Simulation summary

RPBE//r2SCAN+rVV10 run on a-SiO2 surface, OH coverage 4.1 nm⁻², etch step (*O)3Si(OH) + HF(g) → (*O)2SiF(OH) + *OH (HF breaking the Si-O back bond, with a neighbouring group of the surface as the proton's relay), Si site with initial Si–O bond lengths of 1.59, 1.61, 1.64 and 1.65 Å, cell area 1.45 nm² (remark: r2SCAN+rVV10 missed its lab check on barriers; one patch of a glass that a learned potential made; one site of one small amorphous model; the surface is metastable, as it has a lower form) finished: E_a from the adsorbed state = 1.22 eV, relative energy of the transition state, with the separated reactants as zero = 0.76 eV, reverse activation barrier, E_a,rev = 2.07 eV
r2SCAN+rVV10 run on NH2/NH-terminated β-Si3N4(0001) (6.0 NH2/nm², 6.0 NH/nm²), etch step (*N)2SiF2 + HCOOH(g) → (*N)SiF2(OCHO) + *NH (HCOOH breaking the Si-N back bond; once the site has reacted with 1 HF; the site also has a dative bond to *NH2), cell area 1.50 nm² (remark: this method missed its lab check on barriers) finished: E_a (from the adsorbed state) = 3.24 eV, transition-state energy minus the sum of the isolated reactant energies = 2.37 eV
PBE0-D3(BJ) on r2SCAN+rVV10 geometries run on porous OSG low-k dielectric (SiCOH) with Si:CH3 = 3:2 (represented by Si27C18O45H54), reaction Si-O + H2O → Si-OH + H-O of one molecule with one Si-O bond, at the bond with the lowest-energy activated complex found (remark: barely checked against measurements; the glass is a bond-switching model; probably about 0.2 eV too low, to judge by coupled cluster on molecules) finished: reaction barrier measured from the molecule's most stable state beside the bond = 1.43 eV
RPBE//r2SCAN+rVV10 run on clean Ru(0001), reaction C2H3O2* → CH3* + CO2 at a full inhibitor layer of acetic acid (bound by AcOH → C2H3O2* + ½ H2; 7.6 per nm²), surface cell area 1.57 nm² (remark: r2SCAN+rVV10 missed its lab check on layers' densities and losses; other bonds change too) finished: reaction barrier = 3.78 eV, ΔE_r (gaseous product desorbed) = 0.10 eV
rev-vdW-DF2//r2SCAN+rVV10 run on bare Mo(110), reaction C2H3O* + H2O → C2H4O + OH* at a full inhibitor layer of acetic acid (bound by AcOH → C2H3O* + O* + ½ H2; 3.9 per nm²), 1.54 nm² cell (remark: r2SCAN+rVV10 missed its lab check on layers' densities and losses) finished: activation barrier relative to the adsorbed state = 0.81 eV, transition-state level, with the zero of energy at the separated reactants = 0.36 eV, reaction energy from the separated reactants to the adsorbed products = -0.43 eV, reaction energy including product desorption, relative to the separated reactants = 0.66 eV, reaction energy including product desorption, relative to the separated reactants, with the surface annealed = 0.11 eV, desorption energy E_des of the gas-phase product = 1.10 eV
r2SCAN+rVV10 run on clean Si(001)-2×1 with a single Ge atom immediately beneath the site, reaction SiH2Cl2(g) → SiHCl2* + H* (dissociative adsorption) at the two atoms of one dimer (bare Si and bare Si), 2.36 nm² supercell (remark: this method missed its lab check on barriers) finished: E_a from the adsorbed state = 0.20 eV, ΔE‡ measured from the infinitely separated reactants = -0.26 eV, barrier for the reverse reaction = 2.14 eV, overall reaction barrier, maximum energy rise from any state to a subsequent state = 0.20 eV
HSE06-D3(BJ)//r2SCAN+rVV10 with a ωB97M-V cluster correction run on H-Ge(100) surface (2×1, 1 H on each dimer atom), etch step (*Ge)GeF3 + HF(g) + HF(g) → *GeH + GeF4(g) + HF(g) (HF breaking the last Ge-Ge back bond, with a second HF as the proton's relay; once the site has reacted with 2 HF), cell area 1.28 nm² (remark: r2SCAN+rVV10 missed its lab check on barriers; a barrierless path may exist; other bonds change too; the products lie above the transition state; the saddle covers only part of the step) finished: E_a (from the adsorbed state) = 1.91 eV, transition-state energy minus the sum of the isolated reactant energies = 1.20 eV
RPBE//r2SCAN+rVV10 run on H-covered In0.5Ga0.5P(001)-2×2, reaction InCH3(g) + H* → InH(CH3)* (insertion in a surface bond) at a surface P atom, one H on each dimer, 1.28 nm² cell (remark: not checked against measurements; one random arrangement of the alloy) finished: E_a from the adsorbed state = 0.64 eV, ΔE‡ measured from the infinitely separated reactants = 0.48 eV, barrier for the reverse reaction = 0.97 eV
RPBE//r2SCAN+rVV10 run on hydroxylated monoclinic HfO2(-111) with 2.3 terminal and 2.3 bridging OH/nm², reaction O-H* + SiCl4 → O-SiCl3* + HCl (first ligand exchange), 1.31 nm² supercell (remark: r2SCAN+rVV10 missed its lab check on barriers; a higher saddle may lie on the way; no saddle was found) finished: E_a (relative to the path's starting point) = 0.81 eV
rev-vdW-DF2//r2SCAN+rVV10 run on bare GaAs(110) surface, reaction MoO2Cl2 → MoO2Cl* + Cl* (dissociative adsorption), 1.35 nm² supercell (remark: r2SCAN+rVV10 missed its lab check on barriers) finished: E_a from the adsorbed state = 0.27 eV, ΔE‡ measured from the infinitely separated reactants = -0.93 eV, barrier for the reverse reaction = 0.58 eV
r2SCAN+rVV10 run on GaN(0001) with 0.75 ML OH + 0.25 ML H2O on the surface Ga atoms, reaction OH* + aniline → NHPh* + H2O, surface cell area 1.05 nm² (remark: this method missed its lab check on barriers; other bonds change too; the polar slab has an unscreened field; the slab has a lower form) finished: activation barrier relative to the adsorbed state = 1.09 eV, transition-state level, with the zero of energy at the separated reactants = 0.35 eV
RPBE//r2SCAN+rVV10 run on Si(111) with a monolayer of H (one on each outermost Si atom), etch step (*Si)GeF3 + HF(g) → *SiH + GeF4(g) (HF breaking the last Ge-Si back bond), cell area 1.15 nm² (remark: r2SCAN+rVV10 missed its lab check on barriers; a lower path may exist) finished: E_a (from the adsorbed state) = 2.20 eV, transition-state energy minus the sum of the isolated reactant energies = 2.08 eV, reverse activation energy relative to the adsorbed products = 1.79 eV
HSE06-D3(BJ)//r2SCAN+rVV10 run on AlN(0001), with NH2 on three in four of the top Al atoms and NH3 on the rest, reaction N-H* + Mo(NtBu)2(NMe2)2 → N-Mo(NtBu)2(NMe2)* + HNMe2 (Mo(NtBu)2(NMe2)2 = bis(tert-butylimido)bis(dimethylamido)molybdenum), 1.00 nm² cell (remark: r2SCAN+rVV10 missed its lab check on barriers; a lower path may exist; crowded by its periodic images; the polar slab has an unscreened field) finished: activation barrier relative to the adsorbed state = 1.30 eV
PBE0-D3(BJ) on r2SCAN+rVV10 geometries run on HfSiO4 glass, reaction Hf-O + NH3 → Hf-NH2 + H-O of one molecule with one Hf-O bond, at the bond with the lowest-energy activated complex found (remark: barely checked against measurements; a learned potential made the glass; probably about 0.2 eV too low, to judge by coupled cluster on molecules; the search is unsure in glasses with a metal; the attacked bond doesn't fully break; includes the molecule's move from another atom, where it may react more easily) finished: reaction barrier measured from the molecule's most stable state beside the bond = 0.47 eV
r2SCAN+rVV10 run on otherwise bare Si(001)-2×1 with one Sn atom paired with the first atom in its dimer, reaction H* + H* → H2(g) (recombinative desorption) at neighbouring atoms of two dimers in one row (Si-H and Si-H), 2.36 nm² supercell (remark: this method missed its lab check on barriers) finished: activation energy E_a = 2.07 eV, reverse activation energy from the adsorbed products = 0.26 eV
RPBE//r2SCAN+rVV10 run on bare Cu(111), reaction Hhfac → C5HF6O2* + H* (by C-H scission; Hhfac = hexafluoroacetylacetone (enol)), 0.88 nm² cell (remark: r2SCAN+rVV10 missed its lab check on barriers) finished: activation barrier relative to the adsorbed state = 0.77 eV, transition-state level, with the zero of energy at the separated reactants = 2.63 eV